Relaxed structures from a DFT study of vanadium (V, which isn't a vacancy) on Mg's site in MgZnSe2 (P-4m2)

They can include metastable forms and reference structures, such as a clean host or a free molecule. Learned potentials proposed many of the starting structures, and made any amorphous part.

A periodic cell (Mg11Se24VZn12, charge +3), relaxed in r2SCAN+rVV10 with forces of up to 0.25 eV/Å left:
48
Lattice="-4.0806 -8.1612 -5.8158 4.0806 -8.1612 5.8158 -8.1612 4.0806 5.8158" pbc="T T T"
Zn -6.272 -6.162 -2.831
Se -6.159 -4.109 -1.555
Se -2.078 -12.198 -1.524
Se -6.093 -8.185 -1.534
Se -2.055 -8.177 -1.508
Se -2.099 -4.141 -1.545
Mg -4.129 -12.182 0.006
Mg -4.139 -4.138 0.002
Mg -4.087 -8.183 0.053
Mg -8.132 -4.093 0.056
Se -0.022 -14.463 1.409
Se 0.003 -1.874 1.389
Se -8.126 -6.154 1.504
Se -4.074 -6.141 1.543
Se 0.023 -6.108 1.542
Se -4.107 -2.061 1.477
Se -8.148 -2.015 1.485
Se -4.088 -10.213 1.601
Se -0.003 -10.212 1.56
Zn -6.135 -10.008 2.862
Zn -6.093 -6.098 2.916
Zn -2.038 -6.116 2.893
Zn -6.125 -2.071 2.889
Zn -2.198 -2.024 2.94
Zn -2.034 -10.19 2.953
Zn -10.04 -6.083 2.951
Zn -10.051 -2.102 2.953
Se -2.016 -4.056 4.23
Se -6.101 -8.118 4.339
Se -1.96 -8.138 4.277
Se -6.132 -4.073 4.277
Se -6.113 -0.035 4.295
Se -6.32 -12.234 4.42
Se 2.225 -8.165 4.394
Mg -4.068 -4.064 5.744
Mg -8.185 -0.059 5.739
V 4.069 -8.158 5.809
Mg -8.171 -8.113 5.771
Mg -4.007 -8.132 5.786
Mg -8.138 -4.085 5.827
Mg -4.064 -0.025 5.803
Mg -0.017 -8.137 5.886
Se -4.072 -6.083 7.322
Se -4.052 -2.065 7.341
Se -0.046 -6.067 7.352
Zn -6.095 -6.3 8.617
Zn -6.081 -1.862 8.619
Zn -2.085 -6.276 8.668

A periodic cell (Mg11Se24VZn12, charge +1, atomic moments summing to 1.8 μB), relaxed in r2SCAN+rVV10 with forces of up to 0.17 eV/Å left:
48
Lattice="-4.0806 -8.1612 -5.8158 4.0806 -8.1612 5.8158 -8.1612 4.0806 5.8158" pbc="T T T"
Zn -6.173 -6.148 -2.899
Se -2.056 -12.21 -1.533
Se -6.115 -8.171 -1.53
Se -2.045 -8.162 -1.512
Se -6.141 -4.101 -1.55
Se -2.069 -4.11 -1.544
Mg -4.097 -12.219 -0.001
Mg -4.088 -8.174 0.022
Mg -8.154 -4.09 0.017
Mg -4.109 -4.104 -0.006
Se -0.013 -14.34 1.476
Se 0.01 -10.204 1.549
Se -8.149 -6.131 1.521
Se -4.075 -6.128 1.529
Se 0.022 -6.115 1.54
Se -4.09 -2.051 1.504
Se -8.153 -2.036 1.51
Se -0.003 -1.982 1.468
Se -4.092 -10.21 1.559
Zn -6.138 -10.156 2.905
Zn -2.04 -10.201 2.916
Zn -10.16 -6.089 2.909
Zn -6.108 -6.118 2.91
Zn -2.034 -6.119 2.898
Zn -10.161 -2.072 2.905
Zn -6.118 -2.054 2.9
Zn -2.085 -2.027 2.903
Se -6.191 -12.246 4.331
Se -6.107 -8.151 4.302
Se -2 -8.155 4.28
Se 2.108 -8.156 4.326
Se -6.122 -4.081 4.284
Se -2.024 -4.065 4.256
Se -6.12 -0.015 4.287
Mg -4.046 -8.157 5.802
V 4.079 -8.16 5.813
Mg -8.16 -8.134 5.79
Mg -0.001 -8.149 5.846
Mg -8.148 -4.081 5.823
Mg -4.068 -4.07 5.783
Mg -8.173 -0.026 5.779
Mg -4.079 -0.005 5.809
Se -4.079 -6.109 7.322
Se -0.031 -6.096 7.348
Se -4.072 -2.045 7.336
Zn -6.095 -6.166 8.702
Zn -2.074 -6.168 8.712
Zn -6.093 -1.986 8.707

A periodic cell (Mg11Se24VZn12, charge -1, atomic moments summing to 3 μB), relaxed in r2SCAN+rVV10 with forces of up to 0.12 eV/Å left:
48
Lattice="-4.0806 -8.1612 -5.8158 4.0806 -8.1612 5.8158 -8.1612 4.0806 5.8158" pbc="T T T"
Zn -2.044 -10.21 -2.891
Zn -6.083 -6.115 -2.904
Zn -2.041 -6.115 -2.892
Se -2.029 -12.277 -1.537
Se -6.118 -8.154 -1.504
Se -2.021 -8.162 -1.506
Se -6.136 -4.071 -1.499
Se -2.05 -4.05 -1.529
Mg -4.06 -12.255 -0.001
Mg -4.069 -8.168 0.004
Mg 0.01 -8.165 0.014
Mg -8.166 -8.143 -0.004
Mg -8.217 -4.076 -0.007
Mg -4.085 -4.069 0.007
Mg -0.009 -3.997 0
Se -4.063 -10.21 1.524
Se -0.028 -10.245 1.48
Se -8.157 -6.113 1.534
Se -4.074 -6.122 1.531
Se -0.028 -6.082 1.476
Se -8.155 -2.04 1.534
Se -4.07 -2.038 1.544
Se 0.021 -14.335 1.558
Se 0.019 -1.987 1.554
Zn -6.113 -10.247 2.909
Zn -2.027 -10.211 2.914
Zn -6.118 -6.128 2.911
Zn -2.026 -6.134 2.914
Zn -6.115 -2.036 2.912
Zn -2.002 -2.023 2.904
Se 1.943 -8.164 4.143
Se -6.185 -12.235 4.318
Se -6.112 -8.178 4.283
Se -2.001 -8.169 4.302
Se -6.112 -4.083 4.298
Se -2.02 -4.09 4.289
Se -6.127 0.018 4.284
Mg -8.157 -8.248 5.819
Mg -4.06 -8.178 5.799
Mg 0.084 -8.157 5.838
V 3.889 -8.162 5.777
Mg -4.058 -4.086 5.809
Se -4.061 -6.135 7.315
Se -4.066 -2.033 7.313
Se 0.023 -6.114 7.355
Zn -6.132 -6.134 8.652
Zn -2.026 -6.071 8.729
Zn -6.132 -2.033 8.653

A periodic cell (Mg11Se24VZn12, charge -3), relaxed in r2SCAN+rVV10 with forces of up to 0.11 eV/Å left:
48
Lattice="-4.0806 -8.1612 -5.8158 4.0806 -8.1612 5.8158 -8.1612 4.0806 5.8158" pbc="T T T"
Zn -2.115 -10.21 -2.892
Zn -5.978 -6.105 -2.876
Zn -2.094 -6.071 -2.886
Se -2.04 -12.288 -1.551
Se -6.084 -8.165 -1.485
Se -2.024 -8.146 -1.514
Se -6.098 -4.054 -1.468
Se -2.042 -4.014 -1.516
Mg -4.029 -12.272 0.023
Mg -0.016 -12.268 -0.016
Mg -8.146 -8.155 -0.001
Mg -4.042 -8.181 0.014
Mg -0.005 -8.162 0.016
V -12.229 -4.075 0.001
Mg -8.176 -4.061 0.013
Mg -4.047 -4.068 0.03
Se 0.033 -14.343 1.43
Se 0.009 -1.952 1.43
Se -4.045 -10.221 1.535
Se -0.018 -10.216 1.506
Se -8.182 -6.117 1.524
Se -4.092 -6.131 1.538
Se -0.04 -6.102 1.497
Se -8.161 -2.027 1.546
Se -4.054 -2.05 1.576
Zn -6.125 -10.269 2.9
Zn -2.021 -10.207 2.927
Zn 2.02 -6.198 2.893
Zn -6.151 -6.128 2.913
Zn -2.045 -6.142 2.926
Zn -1.937 -2.054 2.932
Zn -6.118 -2.025 2.918
Se -6.113 -8.171 4.294
Se -1.993 -8.171 4.332
Se -6.116 -4.083 4.313
Se -2.004 -4.118 4.322
Se -6.106 0.022 4.296
Se -6.183 -12.233 4.381
Se 2.118 -8.156 4.364
Mg -4.069 -8.169 5.817
Mg -4.059 -4.098 5.822
Mg -8.161 0.045 5.807
Mg 0.07 -8.171 5.861
Se -4.05 -6.131 7.329
Se -4.088 -2.048 7.31
Se 0.095 -6.131 7.375
Zn -6.116 -6.034 8.707
Zn -1.986 -6.047 8.714

A periodic cell (Mg11Se24VZn12, charge -3, atomic moments summing to 2.9 μB), relaxed in r2SCAN+rVV10:
48
Lattice="-4.0806 -8.1612 -5.8158 4.0806 -8.1612 5.8158 -8.1612 4.0806 5.8158" pbc="T T T"
Zn -2.101 -10.226 -2.892
Zn -6.069 -6.081 -2.88
Zn -2.082 -6.087 -2.881
Se -2.038 -12.298 -1.533
Se -6.126 -8.151 -1.499
Se -2.027 -8.16 -1.519
Se -6.145 -4.036 -1.461
Se -2.057 -4.022 -1.51
Mg -4.069 -8.161 -0.019
Mg -0.001 -8.17 0.003
Mg -8.171 -8.148 0
Mg -8.244 -4.065 0.008
Mg -4.084 -4.054 0.015
Mg -0.016 -3.975 -0.001
Se -4.055 -10.201 1.491
Se -0.022 -10.248 1.457
Se -8.192 -6.114 1.528
Se -4.089 -6.121 1.516
Se -0.04 -6.093 1.459
Se -8.179 -2.03 1.538
Se -4.063 -2.027 1.548
Se -0.003 -1.988 1.526
Se 0.008 -14.316 1.553
Zn -6.121 -10.244 2.883
Zn -2.021 -10.21 2.899
Zn 2.012 -10.159 2.878
Zn 2.003 -6.174 2.879
Zn -6.141 -6.128 2.902
Zn -2.033 -6.135 2.909
Zn -6.123 -2.023 2.909
Zn -1.983 -2.05 2.933
Se -6.118 -12.249 4.249
Se -6.114 -8.179 4.278
Se -2.01 -8.172 4.301
Se 2.062 -8.168 4.254
Se -6.117 -4.08 4.296
Se -2.038 -4.119 4.324
Se -6.128 0.017 4.296
V -8.136 -12.219 5.774
Mg -8.164 -8.283 5.801
Mg -4.071 -8.175 5.799
Mg 0.087 -8.169 5.799
Mg -4.08 -4.098 5.83
Mg 0.024 -4.105 5.817
Se -4.08 -6.145 7.319
Se 0.055 -6.139 7.326
Se -4.098 -2.038 7.307
Zn -2.008 -6.096 8.698

A periodic cell (Mg11Se24VZn12, charge -2, atomic moments summing to 3.4 μB), relaxed in r2SCAN+rVV10 with forces of up to 0.13 eV/Å left:
48
Lattice="-4.0806 -8.1612 -5.8158 4.0806 -8.1612 5.8158 -8.1612 4.0806 5.8158" pbc="T T T"
Zn -2.067 -10.226 -2.874
Zn -6.064 -6.088 -2.9
Zn -2.087 -6.085 -2.89
Se -2.028 -12.299 -1.531
Se -2.026 -8.152 -1.521
Se -6.123 -8.138 -1.497
Se -6.141 -4.044 -1.48
Se -2.07 -4.024 -1.526
Mg -4.053 -12.263 0.002
Mg -4.064 -8.163 -0.01
Mg -0.005 -8.164 0.005
Mg -8.171 -8.144 0
Mg -8.237 -4.065 -0.006
Mg -4.087 -4.057 0.018
Mg -0.026 -3.938 -0.024
Se -0.029 -10.256 1.445
Se -0.048 -6.065 1.435
Se 0.007 -14.346 1.538
Se -4.055 -10.203 1.51
Se -8.17 -6.109 1.534
Se -4.075 -6.123 1.531
Se -8.172 -2.034 1.542
Se -4.06 -2.029 1.557
Se 0.011 -2.011 1.578
Zn -6.112 -10.263 2.912
Zn -2.011 -10.204 2.901
Zn -6.126 -6.129 2.906
Zn -2.013 -6.141 2.912
Zn -6.119 -2.034 2.906
Zn -1.987 -2.029 2.937
Se 2.013 -8.158 4.149
Se -6.19 -12.243 4.316
Se -6.102 -8.179 4.279
Se -1.969 -8.172 4.307
Se -6.115 -4.085 4.298
Se -2.031 -4.111 4.31
Se -6.128 0.013 4.285
Mg -8.157 -8.297 5.803
Mg -4.044 -8.181 5.791
Mg 0.155 -8.155 5.828
V 3.935 -8.209 5.782
Mg -4.068 -4.096 5.829
Se -4.067 -6.149 7.316
Se -4.074 -2.033 7.312
Se 0.033 -6.12 7.356
Zn -6.152 -6.103 8.664
Zn -2.028 -6.068 8.733
Zn -6.166 -2.054 8.656

A periodic cell (Mg11Se24VZn12, atomic moments summing to 2.5 μB), relaxed in r2SCAN+rVV10 with forces of up to 0.15 eV/Å left:
48
Lattice="-4.0806 -8.1612 -5.8158 4.0806 -8.1612 5.8158 -8.1612 4.0806 5.8158" pbc="T T T"
Zn -2.011 -10.195 -2.866
Zn -6.101 -6.135 -2.903
Se -2.029 -12.259 -1.519
Se -6.122 -8.167 -1.514
Se -2.03 -8.16 -1.484
Se -6.145 -4.094 -1.522
Se -2.05 -4.06 -1.512
Mg -4.072 -12.246 0.001
Mg -4.086 -8.169 0.021
Mg -8.203 -4.084 0.009
Mg -4.102 -4.079 0.003
Se -4.084 -10.217 1.54
Se -0.017 -10.23 1.505
Se -8.16 -6.121 1.535
Se -4.079 -6.118 1.53
Se -0.007 -6.092 1.502
Se -8.155 -2.037 1.524
Se -4.07 -2.034 1.522
Se 0.052 -1.993 1.543
Se 0.06 -14.319 1.562
Zn -6.133 -10.215 2.907
Zn -2.035 -10.217 2.91
Zn -6.118 -6.123 2.909
Zn -2.032 -6.116 2.897
Zn -6.116 -2.04 2.899
Zn -2.022 -2.03 2.897
Zn -10.158 -2.039 2.958
Se 1.982 -8.169 4.177
Se -6.18 -12.244 4.323
Se -6.114 -8.17 4.283
Se -2.019 -8.162 4.268
Se -6.119 -4.079 4.283
Se -2.019 -4.072 4.272
Se -6.129 0.006 4.275
Mg -8.145 -8.208 5.819
Mg -4.061 -8.177 5.79
Mg 0.004 -8.157 5.809
V 3.952 -8.15 5.79
Mg -8.142 -4.081 5.831
Mg -4.068 -4.077 5.787
Mg -4.095 0.017 5.806
Mg -8.159 0.051 5.813
Se -4.073 -6.128 7.302
Se 0.008 -6.121 7.348
Se -4.073 -2.035 7.311
Zn -6.123 -6.163 8.659
Zn -2.052 -6.109 8.716
Zn -6.119 -2.005 8.665

A periodic cell (Mg11Se24VZn12, charge +2, atomic moments summing to 1 μB), relaxed in r2SCAN+rVV10 with forces of up to 0.17 eV/Å left:
48
Lattice="-4.0806 -8.1612 -5.8158 4.0806 -8.1612 5.8158 -8.1612 4.0806 5.8158" pbc="T T T"
Zn -6.23 -6.154 -2.864
Se -2.065 -12.208 -1.523
Se -6.108 -8.183 -1.535
Se -2.046 -8.173 -1.506
Se -6.165 -4.105 -1.55
Se -2.088 -4.132 -1.546
Mg -4.114 -12.198 0.004
Mg -4.09 -8.177 0.035
Mg -8.167 -4.093 0.03
Mg -4.133 -4.123 -0.004
Se 0 -1.905 1.449
Se -0.022 -14.43 1.469
Se -8.14 -6.139 1.514
Se -4.074 -6.134 1.536
Se 0.028 -6.101 1.542
Se -4.1 -2.054 1.483
Se -8.151 -2.029 1.492
Se -4.091 -10.209 1.58
Se 0.008 -10.219 1.559
Zn -2.037 -10.198 2.933
Zn -6.136 -10.078 2.892
Zn -10.102 -6.09 2.931
Zn -6.1 -6.104 2.916
Zn -2.033 -6.114 2.892
Zn -10.108 -2.095 2.922
Zn -6.122 -2.061 2.892
Zn -2.138 -2.029 2.907
Se -2.02 -4.058 4.242
Se -6.283 -12.234 4.344
Se 2.192 -8.161 4.334
Se -6.101 -8.129 4.325
Se -1.964 -8.147 4.274
Se -6.127 -4.072 4.282
Se -6.123 -0.024 4.29
V 4.071 -8.162 5.813
Mg -8.162 -8.138 5.785
Mg -4.016 -8.146 5.79
Mg -8.139 -4.083 5.832
Mg -4.067 -4.065 5.766
Mg -8.183 -0.028 5.76
Mg -4.077 -0.01 5.804
Mg 0.01 -8.141 5.861
Se -4.071 -6.099 7.322
Se -0.041 -6.083 7.346
Se -4.059 -2.049 7.338
Zn -6.086 -6.234 8.668
Zn -2.078 -6.212 8.702
Zn -6.082 -1.934 8.672

A periodic cell (Mg11Se24VZn12, charge -1, atomic moments summing to 3 μB), relaxed in r2SCAN+rVV10:
48
Lattice="-4.0806 -8.1612 -5.8158 4.0806 -8.1612 5.8158 -8.1612 4.0806 5.8158" pbc="T T T"
Zn -2.066 -10.208 -2.879
Zn -6.063 -6.12 -2.889
Zn -2.041 -6.105 -2.874
Se -2.027 -12.286 -1.527
Se -6.126 -8.163 -1.492
Se -2.019 -8.159 -1.5
Se -6.121 -4.076 -1.488
Se -2.041 -4.056 -1.498
Mg -4.053 -12.263 0.009
Mg -4.069 -8.155 0.001
Mg 0.008 -8.177 0.026
Mg -8.175 -8.141 0.01
Mg -8.202 -4.071 0.01
Mg -4.081 -4.066 0.026
Mg -0.01 -4.012 0.039
Se -0.006 -10.251 1.501
Se -4.043 -10.202 1.509
Se -8.175 -6.11 1.546
Se -4.081 -6.121 1.543
Se -0.014 -6.107 1.508
Se -8.161 -2.033 1.543
Se 0.037 -14.343 1.561
Se -4.077 -2.037 1.565
Se -0.009 -1.988 1.575
Zn -6.097 -10.208 2.873
Zn -2.018 -10.224 2.915
Zn -6.131 -6.115 2.92
Zn -2.028 -6.143 2.919
Zn -2.02 -2.053 2.943
Zn -6.128 -2.019 2.922
Se 2.015 -8.188 4.239
Se -6.097 -12.216 4.255
Se -6.112 -8.169 4.283
Se -2.008 -8.182 4.302
Se -6.118 -4.072 4.303
Se -2.03 -4.114 4.318
Se -6.137 0.028 4.302
Mg -8.153 -8.25 5.826
Mg -4.064 -8.175 5.805
Mg 0.062 -8.171 5.834
Mg -4.074 -4.09 5.828
Se -4.067 -6.138 7.33
Se -4.077 -2.035 7.325
Se 0.045 -6.131 7.355
Zn -6.124 -6.128 8.699
Zn -2.016 -6.085 8.713
Zn -6.124 -2.078 8.707
V -4.09 -4.093 11.586

A periodic cell (Mg23Se48VZn24, charge +1, atomic moments summing to 1.8 μB), relaxed in r2SCAN+rVV10:
96
Lattice="0 8.1612 11.6317 8.1612 -12.2419 0 8.1612 12.2419 0" pbc="T T T"
Mg 8.156 -4.089 0.001
Mg 4.081 0.001 0.017
Mg 8.158 0.005 0.003
Mg 12.234 0.004 0.021
V 16.314 0.002 0.005
Mg 4.089 4.091 0
Mg 8.158 4.096 0.007
Mg 12.227 4.092 0.001
Se 8.157 -10.283 1.483
Se 8.16 -6.145 1.521
Se 4.085 -2.043 1.518
Se 8.16 -2.044 1.522
Se 12.234 -2.042 1.518
Se 4.085 2.045 1.52
Se 12.23 2.047 1.522
Se 8.159 2.051 1.529
Se 4.08 6.124 1.527
Se 12.24 6.124 1.529
Se 8.159 6.153 1.526
Se 8.157 10.285 1.479
Zn 6.12 -6.122 2.899
Zn 10.201 -6.122 2.898
Zn 6.13 -2.04 2.91
Zn 10.19 -2.039 2.911
Zn 2.082 2.018 2.917
Zn 6.126 2.043 2.918
Zn 10.188 2.045 2.922
Zn 14.232 2.02 2.922
Zn 6.118 6.123 2.905
Zn 10.201 6.125 2.904
Zn 6.075 10.222 2.918
Zn 10.242 10.226 2.914
Se 6.114 -4.085 4.283
Se 10.204 -4.085 4.283
Se 2.037 -0.002 4.303
Se 6.112 -0.003 4.291
Se 10.203 -0.002 4.292
Se 14.277 -0.003 4.304
Se 2.025 4.066 4.265
Se 6.11 4.091 4.291
Se 10.203 4.093 4.293
Se 14.289 4.067 4.269
Se 6.128 8.18 4.274
Se 10.187 8.184 4.269
Mg 8.159 -4.077 5.796
Mg 4.09 -0.004 5.835
Mg 8.157 0.012 5.808
Mg 12.223 -0.007 5.836
Mg 4.064 4.084 5.813
Mg 8.155 4.087 5.816
Mg 12.247 4.084 5.814
Mg 4.079 8.167 5.809
Mg 8.158 8.17 5.818
Mg 12.235 8.171 5.805
Mg 8.156 12.241 5.835
Mg 8.158 16.308 5.804
Se 8.159 -6.119 7.326
Se 8.162 -2.043 7.335
Se 4.075 2.046 7.342
Se 8.159 2.042 7.339
Se 12.243 2.045 7.342
Se 8.159 6.129 7.342
Se 8.159 14.288 7.343
Se 4.062 6.133 7.353
Se 12.254 6.137 7.35
Se 4.065 10.187 7.369
Se 8.16 10.201 7.352
Se 12.254 10.188 7.368
Zn 6.144 -1.994 8.714
Zn 10.179 -1.997 8.72
Zn 6.12 2.052 8.713
Zn 10.198 2.052 8.712
Zn 2.017 6.08 8.707
Zn 6.12 6.12 8.723
Zn 10.198 6.121 8.726
Zn 14.298 6.082 8.702
Zn 6.122 10.203 8.736
Zn 10.199 10.204 8.737
Zn 6.119 14.276 8.718
Zn 10.2 14.276 8.719
Se 6.112 0.009 10.111
Se 10.206 0.01 10.111
Se 2.041 4.079 10.109
Se 6.12 4.081 10.102
Se 10.194 4.081 10.102
Se 14.27 4.082 10.106
Se 6.103 8.159 10.11
Se 10.215 8.16 10.111
Se 6.123 12.247 10.107
Se 10.195 12.247 10.108
Se 1.948 8.16 10.157
Se 14.364 8.162 10.153
Mg 8.158 0.002 11.609
Mg 4.088 4.073 11.629
Mg 12.224 4.074 11.629
Mg 8.154 16.324 11.605

A periodic cell (Mg23Se48VZn24, atomic moments summing to 2.5 μB), relaxed in r2SCAN+rVV10:
96
Lattice="0 8.1612 11.6317 8.1612 -12.2419 0 8.1612 12.2419 0" pbc="T T T"
Mg 8.172 -8.207 0.014
Mg 4.072 -4.074 0.003
Mg 8.162 -4.093 0.003
Mg 4.029 0.001 0.013
Mg 8.141 0.001 -0.001
Mg 4.076 4.075 0.001
Mg 8.167 8.213 0.007
Se 8.206 -10.268 1.528
Se 8.164 -6.144 1.521
Se 4.08 -2.039 1.534
Se 8.167 -2.044 1.522
Se 12.265 -2.032 1.516
Se 4.085 2.042 1.533
Se 8.168 2.049 1.519
Se 12.271 2.032 1.518
Se 4.082 6.123 1.517
Se 8.162 6.148 1.515
Se 12.242 6.119 1.517
Se 8.198 10.278 1.519
Zn 6.122 -6.125 2.897
Zn 10.204 -6.124 2.899
Zn 6.124 -2.039 2.9
Zn 10.214 -2.036 2.89
Zn 2.062 2.037 2.929
Zn 6.128 2.043 2.901
Zn 10.215 2.039 2.887
Zn 14.314 2.029 2.906
Zn 6.123 6.125 2.896
Zn 10.201 6.126 2.896
Zn 6.148 10.211 2.896
Zn 10.214 10.209 2.924
Se 6.12 -4.083 4.278
Se 10.205 -4.077 4.272
Se 2.049 0.002 4.307
Se 6.126 0.002 4.287
Se 10.212 0.003 4.277
Se 14.284 -0.003 4.298
Se 2.055 4.086 4.295
Se 6.123 4.086 4.285
Se 10.193 4.078 4.269
Se 14.289 4.074 4.28
Se 6.125 8.167 4.277
Se 10.199 8.159 4.29
Mg 8.162 -4.079 5.798
Mg 4.09 0.016 5.821
Mg 8.171 0.008 5.805
Mg 12.239 -0.01 5.823
Mg 0.007 4.074 5.808
Mg 4.089 4.097 5.83
Mg 8.163 4.086 5.816
Mg 12.234 4.063 5.794
Mg 4.081 8.164 5.808
Mg 8.158 8.162 5.819
Mg 12.242 8.155 5.81
Mg 8.164 12.238 5.828
Se 8.163 -6.12 7.327
Se 8.167 -2.038 7.329
Se 8.162 2.041 7.344
Se 12.245 2.037 7.345
Se 12.226 6.1 7.318
Se 12.229 10.208 7.326
Se 8.163 14.284 7.347
Se 4.089 2.05 7.355
Se 4.073 6.14 7.359
Se 8.152 6.124 7.352
Se 4.069 10.19 7.356
Se 8.152 10.196 7.355
Zn 10.189 -2.062 8.74
Zn 6.116 -2.015 8.679
Zn 6.128 2.038 8.738
Zn 10.203 2.035 8.727
Zn 2.025 6.144 8.733
Zn 6.114 6.124 8.74
Zn 10.2 6.117 8.723
Zn 14.274 6.091 8.673
Zn 6.111 10.193 8.739
Zn 10.199 10.201 8.725
Zn 6.124 14.283 8.73
Zn 10.203 14.288 8.732
Se 14.222 8.156 10.022
Se 6.136 -0.015 10.107
Se 10.199 -0.009 10.104
Se 2.036 4.093 10.102
Se 6.119 4.079 10.115
Se 10.202 4.078 10.105
Se 14.29 4.093 10.103
Se 6.086 8.159 10.125
Se 10.182 8.159 10.103
Se 6.119 12.242 10.108
Se 10.208 12.242 10.106
Se 1.964 8.162 10.155
Mg 12.245 4.085 11.625
Mg 12.226 8.162 11.616
V 16.192 8.172 11.583
Mg 12.251 12.238 11.627
Mg 8.163 12.258 11.63

A periodic cell (Mg23Se48VZn24, charge +2, atomic moments summing to 1 μB), relaxed in r2SCAN+rVV10:
96
Lattice="0 8.1612 11.6317 8.1612 -12.2419 0 8.1612 12.2419 0" pbc="T T T"
Mg 8.154 -4.101 0.004
Mg 4.085 0.003 0.03
Mg 8.159 0.007 0.002
Mg 12.233 0.007 0.031
V 16.314 0.001 0.002
Mg 4.101 4.101 0.001
Mg 8.159 4.109 0.009
Se 8.157 -10.371 1.475
Se 8.16 -6.169 1.522
Se 4.098 -2.046 1.506
Se 8.16 -2.048 1.512
Se 12.223 -2.045 1.505
Se 4.095 2.048 1.512
Se 8.157 2.058 1.524
Se 12.221 2.052 1.513
Se 4.08 6.124 1.53
Se 12.24 6.124 1.533
Se 8.158 6.176 1.527
Se 8.159 10.367 1.466
Zn 6.119 -6.122 2.895
Zn 10.202 -6.123 2.894
Zn 6.144 -2.037 2.911
Zn 10.178 -2.037 2.91
Zn 2.139 2.011 2.942
Zn 6.138 2.047 2.924
Zn 10.175 2.05 2.924
Zn 14.176 2.017 2.945
Zn 6.116 6.124 2.901
Zn 10.201 6.125 2.9
Zn 6.018 10.219 2.936
Zn 10.303 10.222 2.937
Se 6.114 -4.085 4.275
Se 10.206 -4.086 4.274
Se 2.034 -0.007 4.306
Se 6.112 -0.003 4.288
Se 10.204 -0.002 4.287
Se 14.28 -0.006 4.304
Se 2.023 4.06 4.259
Se 6.109 4.097 4.289
Se 10.201 4.097 4.289
Se 14.291 4.063 4.263
Se 6.132 8.184 4.269
Se 10.184 8.187 4.266
Mg 8.16 -4.075 5.78
Mg 4.102 -0.002 5.841
Mg 8.158 0.025 5.798
Mg 12.213 -0.005 5.839
Mg 4.066 4.083 5.812
Mg 8.155 4.09 5.815
Mg 12.243 4.082 5.811
Mg 4.075 8.168 5.803
Mg 8.158 8.173 5.822
Mg 12.241 8.171 5.799
Mg 8.155 12.237 5.848
Mg 8.158 16.296 5.8
Se 8.158 -6.114 7.323
Se 8.165 -2.044 7.332
Se 4.074 2.047 7.343
Se 8.158 2.043 7.336
Se 12.241 2.046 7.341
Se 8.159 6.131 7.341
Se 8.158 14.288 7.345
Se 4.059 6.138 7.356
Se 12.255 6.141 7.353
Se 4.069 10.182 7.373
Se 8.161 10.198 7.359
Se 12.254 10.184 7.372
Zn 6.144 -1.933 8.684
Zn 10.183 -1.93 8.69
Zn 6.122 2.064 8.706
Zn 10.194 2.068 8.704
Zn 2.017 6.028 8.686
Zn 14.298 6.017 8.677
Zn 6.123 6.119 8.724
Zn 10.194 6.121 8.727
Zn 6.127 10.203 8.745
Zn 10.197 10.207 8.744
Zn 6.115 14.26 8.711
Zn 10.199 14.265 8.713
Se 6.109 0.019 10.118
Se 10.211 0.024 10.118
Se 2.046 4.07 10.116
Se 6.124 4.082 10.099
Se 10.186 4.084 10.1
Se 14.262 4.067 10.113
Se 6.09 8.157 10.111
Se 10.229 8.16 10.111
Se 6.127 12.245 10.107
Se 10.192 12.248 10.107
Se 1.866 8.163 10.168
Se 14.451 8.164 10.158
Mg 8.16 -0.002 11.595
Mg 4.1 4.063 11.626
Mg 12.208 4.064 11.625
Mg 12.217 12.265 11.63
Mg 8.153 16.324 11.587

A periodic cell (Mg11Se24VZn12, charge +3), relaxed in HSE06:
48
Lattice="-4.0806 -8.1612 -5.8158 4.0806 -8.1612 5.8158 -8.1612 4.0806 5.8158" pbc="T T T"
Zn -6.285 -6.162 -2.824
Se -2.084 -12.193 -1.516
Se -6.087 -8.184 -1.525
Se -2.056 -8.174 -1.493
Se -6.166 -4.106 -1.546
Se -2.102 -4.143 -1.537
Mg -4.131 -12.182 0.006
Mg -4.142 -4.139 0.002
Mg -4.084 -8.183 0.057
Mg -8.141 -4.092 0.06
Se -0.019 -14.492 1.387
Se 0.004 -1.847 1.368
Se -0.003 -10.218 1.549
Se -8.125 -6.154 1.496
Se -4.07 -6.14 1.534
Se 0.022 -6.101 1.532
Se -4.109 -2.062 1.464
Se -8.143 -2.013 1.476
Se -4.088 -10.216 1.592
Zn -2.036 -10.189 2.949
Zn -6.139 -9.999 2.855
Zn -6.089 -6.097 2.913
Zn -2.037 -6.117 2.895
Zn -6.123 -2.07 2.891
Zn -2.208 -2.021 2.941
Zn -10.031 -6.076 2.959
Zn -10.04 -2.106 2.958
Se -2.014 -4.055 4.236
Se -6.101 -8.116 4.346
Se -1.949 -8.14 4.287
Se -6.134 -4.073 4.286
Se -6.111 -0.037 4.307
Se -6.353 -12.239 4.443
Se 2.26 -8.163 4.419
Mg -4.068 -4.065 5.739
Mg -8.185 -0.048 5.735
V 4.067 -8.163 5.815
Mg -8.173 -8.122 5.765
Mg -4.006 -8.131 5.783
Mg -8.136 -4.083 5.831
Mg -4.061 -0.027 5.803
Mg -0.004 -8.135 5.89
Se -4.075 -6.079 7.309
Se -0.051 -6.063 7.344
Se -4.057 -2.071 7.332
Zn -6.092 -6.314 8.61
Zn -6.083 -1.851 8.617
Zn -2.092 -6.288 8.663
